First-principles data

the reaction AlI2* → AlI* + I* on Al/Cu-terminated θ-CuAl2(101); rev-vdW-DF2 (remark: this method missed its lab check); activation energy from the adsorbed reactant 0.24 eV
HCO* → CO* + H*, Al/Cu-terminated η2-CuAl(001), axes b < c < a; r2SCAN+rVV10//rev-vdW-DF2 (remark: the same calculation in rev-vdW-DF2 missed its lab check); activation energy from the adsorbed reactant 0.91 eV
reaction NiCp(NO)* → Ni(Cp)* + NO* on Al/Ni-terminated NiAl(110) precovered with 12.8 Al per nm², surface cell area 0.94 nm²; r2SCAN+rVV10//rev-vdW-DF2 (remark: the same calculation in rev-vdW-DF2 missed its lab check on clean surfaces' barriers; the surface itself rearranges); activation energy from the adsorbed reactant 0.80 eV; E_TS relative to the gas-phase reactant -2.65 eV
MoO2Br2(a) → MoO2Br(a) + Br(a) on the Mo(110) surface with a preadsorbed boron density of 23.2 atoms/nm², surface cell area 1.12 nm²; rev-vdW-DF2 (remark: this method missed its lab check on clean surfaces' barriers; a ligand has nearly left the adsorbed molecule; the saddle has no imaginary mode on a rigid slab); activation energy from the adsorbed reactant 0.04 eV
(CH3)2NNH2(ads) → CH3N(CH2)NH2(ads) + H(ads) on Rh(111) at a CH2CHCH2 precoverage of 3.0 nm⁻², surface cell area 1.01 nm²; optB88-vdW//rev-vdW-DF2 (remark: the same calculation in rev-vdW-DF2 missed its lab check on clean surfaces' barriers; the barrier may be too high, as the path starts above the reactants' lowest state; the layer rearranges into a higher form than its reference, and a lower one may exist); activation energy from the adsorbed reactant 1.10 eV; change in apparent activation energy relative to the clean surface, both measured from the gas phase 1.02 eV
splitting of adsorbed H2 into 2 hydrogen adatoms on the (211) surface of iridium precovered with 2.2 ethylcyclopentadienyl ligands per square nanometer, surface cell area 1.82 nm²; r2SCAN+rVV10//rev-vdW-DF2 (remark: the same calculation in rev-vdW-DF2 missed its lab check on clean surfaces' barriers; the saddle is mainly another motion than the bond's breaking; the top lies below the separated reactants or products); activation energy from the adsorbed reactant -0.01 eV; transition-state energy relative to the separately adsorbed products 1.42 eV
reaction Ni(CH2CHCH2)(Cp)* → Ni(Cp)* + CH2CHCH2* on Si-terminated NiSi2(111) precovered with 5.2 CH2CHCH2 per nm², surface cell area 1.15 nm²; optB88-vdW//rev-vdW-DF2 (remark: the same calculation in rev-vdW-DF2 missed its lab check on clean surfaces' barriers; the surface itself rearranges; the layer rearranges into a lower form than its reference; the barrier may be too high, as the path starts above the reactants' lowest state; counts from the reactant's rearranged layer; the top may be too high, as its layer is in a higher form than the reactant's; the search may have missed a lower arrangement of the layer; the path may rise further; a lower path may have been missed; only an estimate, as no saddle converged); activation energy from the adsorbed reactant 3.94 eV
the reaction SiBr2I* → SiBr2* + I* on Si/Ti-terminated C54-TiSi2(131) (axes a < b < c); RPBE//rev-vdW-DF2 (remark: a reactant or product has no intact minimum); activation energy from the adsorbed reactant 0.04 eV